First-principles data

With r2SCAN+rVV10, we obtain for the etch step (*Si)2SiF2 + F2(g) → (*Si)SiF3 + *SiF (F2 breaking the Si-Si back bond; once the site has reacted with 1 HF) on Si(111) with one H bonded to every outermost Si atom (1.15 nm² surface cell) (remark: a ligand bridges two atoms, which the equation doesn't show; other bonds change too) a ΔZPE of reaction (separated reactants → product) of 0.06 eV.

With r2SCAN+rVV10, we obtain for the reaction SiHCl2* → SiHCl* + Cl* (decomposition of an adsorbed fragment; the group's Cl moves to a surface Ge atom that is three or more bonds from its site, and its Si atom bonds to a surface Ge atom that is two bonds from its site) at the two atoms of one dimer (Ge-SiHCl2 and Ge-H) on Ge monolayer on Si(001)-(2×1), bare except at the reaction site (2.36 nm² surface cell) (remark: a state with two lone dangling bonds may have a lower, spin-polarized form) a change in zero-point energy on reaction of 0.00 eV.